Computed values

trisilylamine adsorbed on α-cristobalite SiO2(101) with 4.9 single silanols per nm², adsorbed without dissociation, 0.61/nm² | HSE06-D3//r2SCAN+rVV10 (remark: the same calculation in r2SCAN+rVV10 missed its lab check) | adsorption energy, negative when adsorption is favourable: -0.61 eV
NO adsorbed on bare C54-TiSi2(001), coverage 0.64 per nm², intact | optB88-vdW (remark: not checked against measurements; the thin slab distorts; the surface is metastable, as it has a lower form; at best metastable, as a reacted form is lower in r2SCAN+rVV10) | adsorption energy, negative when adsorption is favourable: -3.74 eV
RuCp2 adsorbed on fluorinated monoclinic ZrO2(-111), with 18.0 F per nm², adsorbed without dissociation, 0.75/nm² | ωB97M-V//r2SCAN+rVV10 (remark: not checked against measurements; the surface is metastable, as it has a lower form; a bond of the surface opens) | adsorption energy, negative when adsorption is favourable: -0.65 eV
RuF3/RuAl(100) (Al-terminated, Al precoverage 9.3 nm⁻²), 1.07 nm² of surface per periodic cell | optB88-vdW//rev-vdW-DF2 (remark: the same calculation in rev-vdW-DF2 missed its lab check on clean surfaces; a bond is so stretched that an adsorbate may be little more than its pieces; an adsorbed state may be short-lived) | surface binding energy of the adsorbate, E_b (negative if bound): -7.56 eV
acetylacetone (enol) adsorbed on fluorinated monoclinic HfO2(-111), with 18.3 F per nm², adsorbed without dissociation, 0.76/nm² | RPA@PBEsol//r2SCAN+rVV10 (remark: not checked against measurements; the surface is metastable, as it has a lower form; a bond of the surface opens) | adsorption energy, negative when adsorption is favourable: -1.42 eV
SiMe3(NEt2) adsorbed on bare Ru(0001), adsorbed without dissociation, 0.99/nm² | vdW-DF2 (remark: the same calculation in r2SCAN+rVV10 missed its lab check) | adsorption energy, negative when adsorption is favourable: -0.67 eV
SiH3Cl* on Si-terminated HfSi(210) (cell axes b < c < a) | optB88-vdW//rev-vdW-DF2 (remark: the same calculation in rev-vdW-DF2 missed its lab check) | surface binding energy of the adsorbate, E_b (negative if bound): -1.49 eV | formation energy relative to SiH4(g), HCl(g) and H2(g): -2.28 eV
InMe3 adsorbed on amorphous Al2O3 with 7.2 F per nm², adsorbed without dissociation, 0.90/nm² | rev-vdW-DF2//r2SCAN+rVV10 (remark: not checked against measurements; one small patch, and a learned potential made the glass; the surface is metastable, as it has a lower form; at best metastable, as a reacted form is lower in r2SCAN+rVV10; a bond of the surface opens) | adsorption energy, negative when adsorption is favourable: -0.85 eV
ClF3 adsorbed at the a-Si3N4 surface with 4.3 nm⁻² NH2 and 4.3 nm⁻² NH, adsorbed without dissociation, 0.86/nm² | ωB97M-V//r2SCAN+rVV10 (remark: not checked against measurements; one small patch, and a learned potential made the glass; the surface is metastable, as it has a lower form; at best metastable, as a reacted form is lower in r2SCAN+rVV10) | adsorption energy, negative when adsorption is favourable: -0.97 eV
SiH2Cl2 adsorbed on W(110)-(2×1)-O with 0.5 ML O in threefold hollows, adsorbed without dissociation, 0.88/nm² | vdW-DF2 (remark: not checked against measurements; at best metastable, as a reacted form is lower in r2SCAN+rVV10) | adsorption energy, negative when adsorption is favourable: -0.41 eV
CH4 adsorbed on (112)-oriented, Si-terminated tetragonal MoSi2 after prior adsorption of 14.5 O atoms/nm², 1.24 nm² of surface per periodic cell | optB88-vdW//rev-vdW-DF2 (remark: the same calculation in rev-vdW-DF2 missed its lab check on clean surfaces; the surface itself rearranges; the layer has a lower arrangement that the search missed; may include a further rebuilding of the surface) | surface binding energy of the adsorbate, E_b (negative if bound): -0.25 eV | shift in adsorption energy vs. the clean surface (positive if weaker): -0.07 eV
adsorbed B2H6 on Si(111):H with every surface Si site bearing one H, adsorbed without dissociation, 0.87/nm² | r2SCAN+rVV10 (remark: not checked against measurements) | adsorption energy, negative when adsorption is favourable: -0.15 eV